DFT results

formula  space group  case  theory  result
KIrS$_{2}$  R$\bar{3}$m, no. 166  temperature: 300  Boltzmann equation in r2SCAN  average κ$_{L}$ at room temperature (BTE, r2SCAN) 13.94 W/m·K; r2SCAN phonon thermal conductivity κ$_{ph}$ in the direction of poorest heat conduction at room temperature 3.72 W/m·K; lattice thermal conductivity anisotropy κ$_{max}$/κ$_{min}$ at room temperature (r2SCAN) 5.1; mean phonon Γ/ω (r2SCAN, 300 K) 0.8 %; coherence fraction κ$_{C}$/(κ$_{P}$ + κ$_{C}$) at room temperature from r2SCAN BTE calculations 0.0 %
NaScGeO4  Pnma  temperature: 300  Boltzmann equation in r2SCAN  average κ$_{L}$ at room temperature (BTE, r2SCAN) 4.16 W/m·K; r2SCAN phonon thermal conductivity κ$_{ph}$ in the direction of poorest heat conduction at room temperature 1.25 W/m·K; lattice thermal conductivity anisotropy κ$_{max}$/κ$_{min}$ at room temperature (r2SCAN) 4.8; mean phonon Γ/ω (r2SCAN, 300 K) 2.1 %; coherence fraction κ$_{C}$/(κ$_{P}$ + κ$_{C}$) at room temperature from r2SCAN BTE calculations 7 %
Na2BaSnS4  I-42d  temperature: 300  Boltzmann equation in r2SCAN  average κ$_{L}$ at room temperature (BTE, r2SCAN) 0.90 W/m·K
CaBr$_{2}$  Pbcn, no. 60  temperature: 300  Boltzmann equation in r2SCAN+rVV10  average κ$_{L}$ at room temperature (BTE, r2SCAN) 1.17 W/m·K
CeThN$_{2}$Te  I4mm, no. 107  temperature: 300  Boltzmann equation in r2SCAN  average κ$_{L}$ at room temperature (BTE, r2SCAN) 8.65 W/m·K
LaAcAl$_{2}$O$_{6}$  P4/mmm, no. 123  temperature: 300, grain: 20  Boltzmann equation in r2SCAN  average κ$_{L}$ at room temperature (BTE, r2SCAN) 11.85 W/m·K; worst-direction phonon thermal conductivity k$_{ph}$ at room temperature (Boltzmann transport, r2SCAN) 11.59 W/m·K; κ$_{L}$,max/κ$_{L}$,min at room temperature (r2SCAN, BTE) 1.07
TlGaBr$_{2}$F$_{2}$  P4/mmm, no. 123  temperature: 300  Boltzmann equation in r2SCAN  average κ$_{L}$ at room temperature (BTE, r2SCAN) 1.55 W/m·K
LaZnPO  P4/nmm, no. 129  temperature: 300  Boltzmann equation in r2SCAN  average κ$_{L}$ at room temperature (BTE, r2SCAN) 7.69 W/m·K
PbGa$_{2}$O$_{4}$  Ama2, no. 40  temperature: 300  Boltzmann equation in r2SCAN  average κ$_{L}$ at room temperature (BTE, r2SCAN) 1.24 W/m·K
BaSi$_{2}$B$_{2}$O$_{8}$  P$\bar{3}$, no. 147  temperature: 300  Boltzmann equation in r2SCAN  average κ$_{L}$ at room temperature (BTE, r2SCAN) 4.35 W/m·K; r2SCAN phonon thermal conductivity κ$_{ph}$ in the direction of poorest heat conduction at room temperature 1.07 W/m·K; lattice thermal conductivity anisotropy κ$_{max}$/κ$_{min}$ at room temperature (r2SCAN) 5.6; mean phonon Γ/ω (r2SCAN, 300 K) 2.9 %; coherence fraction κ$_{C}$/(κ$_{P}$ + κ$_{C}$) at room temperature from r2SCAN BTE calculations 10 %
Tm2PtO2Se2Cl2  P-3m1  temperature: 300  Boltzmann equation in r2SCAN+rVV10  average κ$_{L}$ at room temperature (BTE, r2SCAN) 26.63 W/m·K; worst-direction phonon thermal conductivity k$_{ph}$ at room temperature (Boltzmann transport, r2SCAN) 1.13 W/m·K; κ$_{lat}$ anisotropy (most conductive over least conductive direction) at room temperature in r2SCAN with a dispersion correction 34.9; mean fractional phonon linewidth ⟨Γ/ω⟩ at room temperature from vdW-corrected r²SCAN 0.7 %; coherence fraction κ$_{C}$/(κ$_{P}$ + κ$_{C}$) at room temperature from r2SCAN BTE calculations 0.0 %
SrPbGeS$_{4}$  Ama2, no. 40  temperature: 300  Boltzmann equation in r2SCAN  average κ$_{L}$ at room temperature (BTE, r2SCAN) 0.42 W/m·K
Be2PtSe3  P-4m2  temperature: 300  Boltzmann equation in r2SCAN  average κ$_{L}$ at room temperature (BTE, r2SCAN) 29.31 W/m·K
LaOI  P4/nmm, no. 129  -  Boltzmann equation in r2SCAN+D4  average κ$_{L}$ at room temperature (BTE, r2SCAN) 5.73 W/m·K
FrUTaO$_{6}$  P2$_{1}$, no. 4  temperature: 300  Boltzmann equation in r2SCAN  average κ$_{L}$ at room temperature (BTE, r2SCAN) 1.45 W/m·K; worst-direction phonon thermal conductivity k$_{ph}$ at room temperature (Boltzmann transport, r2SCAN) 1.41 W/m·K; κ$_{L}$,max/κ$_{L}$,min at room temperature (r2SCAN, BTE) 1.06; mean relative spectral width of the phonon modes at room temperature from Boltzmann transport theory at the r²SCAN level 4.0 %; coherence fraction κ$_{C}$/(κ$_{P}$ + κ$_{C}$) at room temperature from r2SCAN BTE calculations 42 %
Ca$_{3}$UAs$_{4}$  I4/mmm, no. 139  -  Boltzmann equation in r2SCAN+rVV10  average κ$_{L}$ at room temperature (BTE, r2SCAN) 9.78 W/m·K
β-ZrNI  -  temperature: 300  Boltzmann equation in r2SCAN+rVV10  average κ$_{L}$ at room temperature (BTE, r2SCAN) 11.34 W/m·K
KRhO$_{2}$  R$\bar{3}$m, no. 166  temperature: 300, grain: 20  Boltzmann equation in r2SCAN  average κ$_{L}$ at room temperature (BTE, r2SCAN) 34.78 W/m·K; worst-direction phonon thermal conductivity k$_{ph}$ at room temperature (Boltzmann transport, r2SCAN) 11.74 W/m·K; κ$_{L}$,max/κ$_{L}$,min at room temperature (r2SCAN, BTE) 3.94; mean relative spectral width of the phonon modes at room temperature from Boltzmann transport theory at the r²SCAN level 0.5 %; coherence fraction κ$_{C}$/(κ$_{P}$ + κ$_{C}$) at room temperature from r2SCAN BTE calculations 0.0 %; lattice thermal conductivity κ$_{L}$ at room temperature with 20 nm grains (r2SCAN) 11.6 W/m·K
ZrBrCl  P$\bar{3}$m1, no. 164  temperature: 300  Boltzmann equation in r2SCAN+rVV10  average κ$_{L}$ at room temperature (BTE, r2SCAN) 17.48 W/m·K
SrZn$_{2}$As$_{2}$  P$\bar{3}$m1, no. 164  temperature: 300, grain: 50  Boltzmann equation in r2SCAN+rVV10  average κ$_{L}$ at room temperature (BTE, r2SCAN) 5.66 W/m·K; phonon thermal conductivity of a polycrystal with 50 nm grains at room temperature from r²SCAN with van der Waals interactions 3.0 W/m·K
RbZnSb$_{2}$  P2$_{1}$/c, no. 14  temperature: 300  Boltzmann equation in r2SCAN  average κ$_{L}$ at room temperature (BTE, r2SCAN) 0.28 W/m·K; worst-direction phonon thermal conductivity k$_{ph}$ at room temperature (Boltzmann transport, r2SCAN) 0.17 W/m·K; κ$_{L}$,max/κ$_{L}$,min at room temperature (r2SCAN, BTE) 2.46
NaZn3ScS5  P-3m1  temperature: 300  Boltzmann equation in r2SCAN  average κ$_{L}$ at room temperature (BTE, r2SCAN) 6.25 W/m·K
CsZnSb$_{2}$  P2$_{1}$/c, no. 14  temperature: 300  Boltzmann equation in r2SCAN  average κ$_{L}$ at room temperature (BTE, r2SCAN) 0.34 W/m·K; worst-direction phonon thermal conductivity k$_{ph}$ at room temperature (Boltzmann transport, r2SCAN) 0.18 W/m·K; κ$_{L}$,max/κ$_{L}$,min at room temperature (r2SCAN, BTE) 2.70
Pb$_{3}$HfSiS$_{7}$  P6$_{3}$, no. 173  temperature: 300  Boltzmann equation in r2SCAN+rVV10  average κ$_{L}$ at room temperature (BTE, r2SCAN) 0.67 W/m·K; worst-direction phonon thermal conductivity k$_{ph}$ at room temperature (Boltzmann transport, r2SCAN) 0.45 W/m·K; κ$_{L}$,max/κ$_{L}$,min at room temperature (r2SCAN, BTE) 2.45; mean fractional phonon linewidth ⟨Γ/ω⟩ at room temperature from vdW-corrected r²SCAN 5.8 %; relative coherence contribution to the lattice thermal conductivity at room temperature (dispersion-corrected r2SCAN) 38 %